First-principles data

According to transition-state theory on r2SCAN+rVV10, the reaction RuO4 → RuO4* (between the inhibitors) at a full inhibitor layer of 1-hexyne (bound by BuCCH → C6H9* + ½ H2; 5.6 per nm²) on clean TiN(100) (1.78 nm² cell, gas at 10 Pa) (remark: not checked against measurements; from a constrained structure, not a true saddle; its electronic state is in doubt; other bonds change too; the adsorbed precursor is ionized, so this holds only at about one per cell; the inhibitors move aside, over an unknown barrier; the top may be a constrained point on the way into the layer; with estimated vibrations) has a common logarithm of the net per-site reaction rate in s⁻¹ at 150 °C, competition from other reactions ignored of 4.3, a common logarithm of the net per-site reaction rate in s⁻¹ at 250 °C, competition from other reactions ignored of 4.2 and a common logarithm of the net per-site reaction rate in s⁻¹ at 350 °C, competition from other reactions ignored of 4.2.
According to transition-state theory on HSE06-D3(BJ)//r2SCAN+rVV10, H2 adsorbed on amorphous Ta2O5 with 4.7 OH per nm², carrying the product of O-H* + Ru(acac)2(CO)2 → O-Ru(acac)(CO)2* + Hacac (1.27 nm² cell) (remark: not checked against measurements; one patch of a glass that a learned potential made; the precursor's own reaction is doubtful; the reference surface relaxed to a lower form; the slab has a lower form) has an E$_a$(molecular desorption, 250 °C) in the Arrhenius rate law of 0.02 eV, a decadic logarithm of the molecular desorption rate constant in s⁻¹ at 150 °C of 12.2, a decadic logarithm of the molecular desorption rate constant in s⁻¹ at 250 °C of 12.2, a decadic logarithm of the molecular desorption rate constant in s⁻¹ at 350 °C of 12.3 and a decadic logarithm of the molecular desorption rate constant in s⁻¹ at 450 °C of 12.2.
At the transition-state theory on optB88-vdW//r2SCAN+rVV10 level, the reaction MoCl5 → MoCl4* + Cl* at a full inhibitor layer of (dimethylamino)trimethylsilane (bound by SiMe3(NMe2) → SiC5H14N* + ½ H2; 0.9 per nm²) on bare (010) surface plane of NiSi (Pnma indexing, shortest cell edge along b) (1.13 nm² cell, gas at 10 Pa) (remark: not checked against measurements; an unconfirmed saddle; the product can fall back, so it assumes a further step that takes 1 s; the slab has a lower form; with estimated vibrations) shows a common logarithm of the net per-site reaction rate in s⁻¹ at 250 °C, competition from other reactions ignored of 0.5, a common logarithm of the net per-site reaction rate in s⁻¹ at 400 °C, competition from other reactions ignored of 0.4 and a common logarithm of the net per-site reaction rate in s⁻¹ at 550 °C, competition from other reactions ignored of 0.3.
According to transition-state theory on rev-vdW-DF2//r2SCAN+rVV10, tricarbonyl(trimethylenemethane)ruthenium adsorbed on a full inhibitor layer of phenol (bound by phenol → C6H5O* + H*; 1.7 per nm²) on a-Si$_3$N$_4$ slab terminated by NH$_2$ (4.3 nm⁻²) and NH (4.3 nm⁻²) (1.16 nm² cell) (remark: not checked against measurements; one patch of a glass that a learned potential made; the slab has a lower form; with estimated vibrations) has an E$_a$(molecular desorption, 250 °C) in the Arrhenius rate law of 0.53 eV, a decadic logarithm of the molecular desorption rate constant in s⁻¹ at 150 °C of 11.2 and a decadic logarithm of the molecular desorption rate constant in s⁻¹ at 250 °C of 12.5.
According to transition-state theory on r2SCAN+rVV10, the reaction C8H18O3P* + H2O → OctPO3H2 + OH* at a full inhibitor layer of octylphosphonic acid (bound by OctPO3H2 + OH* → PC8H17O3* + H* + H2O; 5.0 per nm²) on amorphous HfO2 with 6.7 OH per nm² (1.19 nm² cell, gas at 10 Pa) (remark: this method missed its lab check on layers' densities and losses; one patch of a glass that a learned potential made; other bonds change too; with estimated vibrations) has an E$_a$ for desorption of the gaseous product (Arrhenius, 250 °C) of 1.31 eV, a log₁₀ of the Arrhenius prefactor for desorption of the gaseous reaction product, in s⁻¹, at 250 °C of 22.3 and a decadic logarithm of the rate constant for release of the gaseous product from the surface in s⁻¹ at 250 °C of 9.7.
According to transition-state theory on r2SCAN+rVV10, bis(ethylcyclopentadienyl)ruthenium adsorbed on a full inhibitor layer of butanethiol (bound by BuSH + OH* → C4H9S* + H2O; 5.8 per nm²), less one molecule per cell, on hydroxylated hexagonal La$_2$O$_3$(0001) (10.0 OH/nm²) (1.20 nm² cell, gas at 10 Pa) (remark: not checked against measurements; the slab has a lower form; the surface has many forms, and lower ones may exist; with estimated vibrations) has a log10(θ) at adsorption-desorption equilibrium for the intact molecule, 250 °C, reactions ignored of -7.5.
At the transition-state theory on rev-vdW-DF2//r2SCAN+rVV10 level, the reaction Si-H* + HfCp(NMe2)3 → Si-Hf(NMe2)3* + CpH (HfCp(NMe2)3 = (cyclopentadienyl)tris(dimethylamido)hafnium) on Si(110), with one H on each top Si atom (1.25 nm² cell, gas at 10 Pa) (remark: this method missed its lab check on sticking probabilities; with estimated vibrations) shows a decadic logarithm of the rate coefficient in s⁻¹ for reaction out of the adsorbed state at 250 °C of -8.9.
At the transition-state theory on rev-vdW-DF2//r2SCAN+rVV10 level, the reaction Hf(NEtMe)4 → C12H31HfN4* + H* (by C-H scission, on the surface's metal atoms; Hf(NEtMe)4 = tetrakis(ethylmethylamido)hafnium) on bare TaN(100) (cubic, distorted) (1.54 nm² cell, gas at 10 Pa) (remark: this method missed its lab check on sticking probabilities; a structure isn't fully relaxed; its electronic state is in doubt; the ideal slab's distortion is peculiar to this cell; with estimated vibrations) shows an activation energy for reaction out of the adsorbed state from the Arrhenius equation at 250 °C of 0.96 eV, a decadic logarithm of the rate coefficient in s⁻¹ for reaction out of the adsorbed state at 250 °C of 3.8, a log10(k_−1/s⁻¹) for the reverse step at 250 °C of -3.8 and a log10 of the reaction probability per impingement at T = 250 °C of 0.0.
At the r2SCAN+rVV10 level, the reaction O-H* + ZnEt2 → O-ZnEt* + C2H6 (ZnEt2 = diethylzinc) at a full inhibitor layer of (dimethylamino)trimethylsilane (bound by SiMe3(NMe2) + H* → SiC3H9* + C2H7N; 2.7 per nm²), less one molecule per cell, on non-crystalline Al$_2$O$_3$ with 7.2 surface OH groups per square nanometer (1.11 nm² cell) (remark: not checked against measurements; one patch of a glass that a learned potential made; the slab has a lower form) shows a ΔE‡ relative to the separated reactants of -0.79 eV, an E$_{TS}$ − E$_{IS}$, with the adsorbed state as initial state (IS) of 0.43 eV, a shift of the transition-state energy by the inhibitor, inhibited less uninhibited surface, each at its best site of -0.08 eV, a ΔE, separated reactants → adsorbed products of -2.59 eV and a reaction energy between isolated reactants and isolated products of -2.18 eV.
At the ωB97M-V//r2SCAN+rVV10 level, the reaction O-H* + MoF6 → O-MoF5* + HF (with that O pulled off the surface in the product's settled form) on amorphous InGaZnO4 with 6.9 OH per nm² (1.16 nm² cell) (remark: r2SCAN+rVV10 missed its lab check on barriers; a lower, reacted state exists; includes a rearrangement of the surface; one patch of a glass that a learned potential made; other bonds change too; the slab has a lower form) shows an E$_{TS}$ − E$_{IS}$, with the adsorbed state as initial state (IS) of 1.14 eV.
At the rev-vdW-DF2//r2SCAN+rVV10 level, the reaction Ru(EtCp)(dmpd) → C14H19Ru* + H* (by C-H scission; Ru(EtCp)(dmpd) = (2,4-dimethylpentadienyl)(ethylcyclopentadienyl)ruthenium) on amorphous WO$_3$ slab with a surface OH density of 4.1 per nm², modeling the native oxide on tungsten (1.46 nm² cell) (remark: r2SCAN+rVV10 missed its lab check on barriers; from a constrained structure, not a true saddle; one patch of a glass that a learned potential made) shows an E$_{TS}$ − E$_{IS}$, with the adsorbed state as initial state (IS) of 2.03 eV and a ΔE‡ relative to the separated reactants of 1.11 eV.
According to HSE06-D3(BJ)//r2SCAN+rVV10, HfCl4 adsorbed on Si$_{0.5}$Ge$_{0.5}$(100) whose mixed Si-Ge dimers bear OH on Si and H on Ge, on alternating sides of the row (1.22 nm² cell) (remark: not checked against measurements; one random arrangement of the alloy) has a molecular adsorption energy (negative if bound) of -1.36 eV.
According to r2SCAN+rVV10, the reaction Hf(NMe2)4 → C8H23HfN4* + H* (by C-H scission; Hf(NMe2)4 = tetrakis(dimethylamido)hafnium) at a full inhibitor layer of tris(dimethylamino)(methyl)silane (bound by SiMe(NMe2)3 → SiC5H15N2* + C2H6N*; 1.3 per nm²), less one molecule per cell, on bare W(110) (1.48 nm² cell) has a transition-state C–H distance (reacting atoms) of 1.45 Å, a transition-state H–W distance (reacting atoms) of 1.82 Å and a transition-state C–W distance (reacting atoms) of 2.37 Å.
According to transition-state theory on optB88-vdW//r2SCAN+rVV10, tricarbonyl(trimethylenemethane)ruthenium adsorbed on a full inhibitor layer of (3-aminopropyl)triethoxysilane (bound by APTES + H* → SiC7H18NO2* + C2H6O; 0.7 per nm²) on methyl-terminated amorphous SiO$_2$ with residual OH (2.8 Si-CH$_3$ and 1.4 OH per nm²), a model of SiOCH (1.45 nm² cell) (remark: not checked against measurements; one patch of a glass that a learned potential made; the slab may have a lower form; with estimated vibrations) has an E$_a$(molecular desorption, 250 °C) in the Arrhenius rate law of 0.77 eV, a decadic logarithm of the molecular desorption rate constant in s⁻¹ at 150 °C of 8.4, a decadic logarithm of the molecular desorption rate constant in s⁻¹ at 250 °C of 10.1 and a decadic logarithm of the molecular desorption rate constant in s⁻¹ at 350 °C of 11.3.
According to transition-state theory on optB88-vdW//r2SCAN+rVV10, the reaction C2H5O* → C2H4O + H* at a full inhibitor layer of ethanol (bound by EtOH → C2H5O* + ½ H2; 5.9 per nm²) on Mo(110) (clean surface) (1.54 nm² cell) (remark: r2SCAN+rVV10 missed its lab check on layers' densities and losses; the initial surface has a lower form; the loss may only thin the layer; with estimated vibrations) has a common logarithm of the net per-site reaction rate in s⁻¹ at 150 °C, competition from other reactions ignored of -1.7, a common logarithm of the net per-site reaction rate in s⁻¹ at 250 °C, competition from other reactions ignored of 1.8, a common logarithm of the net per-site reaction rate in s⁻¹ at 350 °C, competition from other reactions ignored of 4.2 and a common logarithm of the net per-site reaction rate in s⁻¹ at 450 °C, competition from other reactions ignored of 5.9.
At the transition-state theory on rev-vdW-DF2//r2SCAN+rVV10 level, the reaction Ru(CO)3(chd·H)* + H2 → RuH(CO)3(chd·H)* + H* (with that H on an atom that held the fragment) on amorphous TiO2 with 4.1 OH per nm², carrying the product of O-H* + Ru(chd)(CO)3 → O-Ru(CO)3(chd·H)* (1.46 nm² cell, gas at 10 Pa) (remark: not checked against measurements; one patch of a glass that a learned potential made; the product can fall back, so it assumes a further step that takes 1 s; the saddle may be that of another motion; with estimated vibrations) shows a common logarithm of the net per-site reaction rate in s⁻¹ at 150 °C, competition from other reactions ignored of -14.6, a common logarithm of the net per-site reaction rate in s⁻¹ at 250 °C, competition from other reactions ignored of -13.9, a common logarithm of the net per-site reaction rate in s⁻¹ at 350 °C, competition from other reactions ignored of -13.4 and a common logarithm of the net per-site reaction rate in s⁻¹ at 450 °C, competition from other reactions ignored of -13.1.
At the rev-vdW-DF2//r2SCAN+rVV10 level, (1,3-cyclohexadiene)(p-cymene)ruthenium adsorbed on amorphous MoO$_3$, OH coverage 4.1 nm⁻² (native MoOx model) (1.46 nm² cell) (remark: not checked against measurements; one patch of a glass that a learned potential made) shows a molecular adsorption energy (negative if bound) of -1.59 eV.
At the transition-state theory on rev-vdW-DF2//r2SCAN+rVV10 level, the reaction Ru(acac)3 → Ru(acac)2* + acac* (Ru(acac)3 = tris(acetylacetonato)ruthenium) at a full inhibitor layer of aniline (bound by aniline → C6H6N* + ½ H2; 1.9 per nm²), less one molecule per cell, on Ru(0001) (clean surface) (1.57 nm² cell, gas at 10 Pa) (remark: not checked against measurements; its electronic state is in doubt; with estimated vibrations) shows a log10(k_−1/s⁻¹) for the reverse step at 250 °C of 9.0.
At the transition-state theory on HSE06-D3(BJ)//r2SCAN+rVV10 level, the reaction Ru(tmm)(CO)3 → Ru(tmm)(CO)2* + CO (Ru(tmm)(CO)3 = tricarbonyl(trimethylenemethane)ruthenium) on 4H-SiC(0001):H (one Si–H bond per topmost Si) (0.98 nm² cell, gas at 10 Pa) (remark: not checked against measurements; on the hexagonally stacked one of this polytype's two terraces) shows an E$_a$ for desorption of the gaseous product (Arrhenius, 250 °C) of 0.08 eV and a decadic logarithm of the rate constant for release of the gaseous product from the surface in s⁻¹ at 250 °C of 12.5.
At the transition-state theory on optB88-vdW//r2SCAN+rVV10 level, the reaction [C4H9S]* + Hf(NMe2)4 → NMe2* + [C4H9S]Hf(NMe2)3 (Hf(NMe2)4 = tetrakis(dimethylamido)hafnium) at a full inhibitor layer of butanethiol (bound by BuSH → C4H9S* + H*; 3.6 per nm²) on bare CoSi2(111), ending in a Si-Co-Si trilayer (1.10 nm² cell, gas at 10 Pa) (remark: not checked against measurements; a higher saddle may lie on the way; from a constrained structure, not a true saddle; the true top may be higher; with estimated vibrations) shows a decadic logarithm of the rate coefficient in s⁻¹ for reaction out of the adsorbed state at 250 °C of -28.2.
According to transition-state theory on rev-vdW-DF2//r2SCAN+rVV10, the reaction Mo(CO)2(NO)* + H2 → Mo(CO)(NO)(H2)* + CO (with further changes of bonds, with the co-reactant's H-H bond parted) on hydroxylated monoclinic ZrO2(-111), with 4.5 bridging OH per nm², carrying the product of O-H* + Mo(MeCp)(CO)2(NO) → O-Mo(CO)2(NO)* + MeCpH (1.33 nm² cell, gas at 10 Pa) (remark: not checked against measurements; other bonds change too; the reference surface relaxed to a lower form) has a common logarithm of the net per-site reaction rate in s⁻¹ at 150 °C, competition from other reactions ignored of -9.1, a common logarithm of the net per-site reaction rate in s⁻¹ at 250 °C, competition from other reactions ignored of -6.8, a common logarithm of the net per-site reaction rate in s⁻¹ at 350 °C, competition from other reactions ignored of -5.2 and a common logarithm of the net per-site reaction rate in s⁻¹ at 450 °C, competition from other reactions ignored of -4.1.
According to HSE06-D3(BJ)//r2SCAN+rVV10, the reaction N-H* + HfCp(NMe2)3 → N-Hf(C5H5)(NMe2)2* + HNMe2 (HfCp(NMe2)3 = (cyclopentadienyl)tris(dimethylamido)hafnium) on AlN(0001) with θ(NH$_2$) = 0.75 and θ(NH$_3$) = 0.25 per top-layer Al atom (1.00 nm² cell) (remark: not checked against measurements; the polar slab has an unscreened field) has a reaction energy between isolated reactants and isolated products of -0.21 eV.
At the r2SCAN+rVV10 level, (1,3-cyclohexadiene)(methylcyclopentadienyl)iridium adsorbed on a full inhibitor layer of aniline (bound by aniline → C6H6N* + ½ H2; 5.4 per nm²) on Cu(111) (clean surface) (1.48 nm² cell) (remark: not checked against measurements) shows a molecular adsorption energy (negative if bound) of -0.51 eV.
At the transition-state theory on r2SCAN+rVV10 level, the reaction Hf(NMe2)4 → C8H23HfN4* + H* (by C-H scission; Hf(NMe2)4 = tetrakis(dimethylamido)hafnium) at a full inhibitor layer of butanethiol (bound by BuSH → C4H9S* + H*; 2.5 per nm²) on bare TiC(100) (1.21 nm² cell, gas at 10 Pa) (remark: not checked against measurements; an unconfirmed saddle; the product can fall back, so it assumes a further step that takes 1 s; with estimated vibrations) shows a common logarithm of the net per-site reaction rate in s⁻¹ at 150 °C, competition from other reactions ignored of -19.5, a common logarithm of the net per-site reaction rate in s⁻¹ at 250 °C, competition from other reactions ignored of -19.3 and a common logarithm of the net per-site reaction rate in s⁻¹ at 350 °C, competition from other reactions ignored of -19.2.
According to transition-state theory on r2SCAN+rVV10, the reaction O-H* + Ru(tmm)(CO)3 → O-Ru(CO)3(tmm·H)* (Ru(tmm)(CO)3 = tricarbonyl(trimethylenemethane)ruthenium) at a full inhibitor layer of (dimethylamino)trimethylsilane (bound by SiMe3(NMe2) + H* → SiC3H9* + C2H7N; 2.8 per nm²) on native oxide of Co metal (wurtzite CoO(0001) model, 5.7 bridging OH groups per nm²) (1.40 nm² cell, gas at 10 Pa) (remark: not checked against measurements; from a constrained structure, not a true saddle; with estimated vibrations) has a log10 of the forward prefactor in s⁻¹ at 250 °C, with the adsorbed state as the initial state of 12.9 and a decadic logarithm of the rate coefficient in s⁻¹ for reaction out of the adsorbed state at 250 °C of -31.0.
According to r2SCAN+rVV10, the reaction O-H* + Hf(NMe2)4 → O-Hf(NMe2)3* + HNMe2 (Hf(NMe2)4 = tetrakis(dimethylamido)hafnium) at a full inhibitor layer of acetylacetone (enol) (bound by Hacac + OH* → C5H7O2* + H2O; 2.5 per nm²) on non-crystalline RuO$_2$ skin on Ru(0001) carrying 3.8 OH groups per nm² (native oxide of ruthenium, modelled) (1.57 nm² cell) (remark: its electronic state is in doubt; one patch of a glass that a learned potential made) has a transition-state H–N distance (reacting atoms) of 1.55 Å, a transition-state Hf–O distance (reacting atoms) of 4.10 Å, a transition-state O–H distance (reacting atoms) of 1.10 Å and a transition-state Hf–N distance (reacting atoms) of 2.22 Å.
At the transition-state theory on optB88-vdW//r2SCAN+rVV10 level, H2 adsorbed on a full inhibitor layer of ethanol (bound by EtOH → C2H5O* + ½ H2; 5.4 per nm²) on Co(0001) (clean surface) (1.47 nm² cell, gas at 10 Pa) (remark: r2SCAN+rVV10 missed its lab check on layers' densities and losses; a bond of the adsorbed molecule is much longer than in the gas) shows a log10(θ) at adsorption-desorption equilibrium for the intact molecule, 250 °C, reactions ignored of -11.3.
At the transition-state theory on optB88-vdW//r2SCAN+rVV10 level, the reaction C4H7O* → C4H6O + H* at a full inhibitor layer of butanal (bound by butanal → C4H7O* + ½ H2; 5.4 per nm²) on Pt(111) (clean surface) (1.67 nm² cell) (remark: r2SCAN+rVV10 missed its lab check on layers' densities and losses; other bonds change too; the loss may only thin the layer; the reference surface relaxed to a lower form) shows a common logarithm of the net per-site reaction rate in s⁻¹ at 150 °C, competition from other reactions ignored of -3.2, a common logarithm of the net per-site reaction rate in s⁻¹ at 250 °C, competition from other reactions ignored of 1.1, a common logarithm of the net per-site reaction rate in s⁻¹ at 350 °C, competition from other reactions ignored of 3.8 and a common logarithm of the net per-site reaction rate in s⁻¹ at 450 °C, competition from other reactions ignored of 5.6.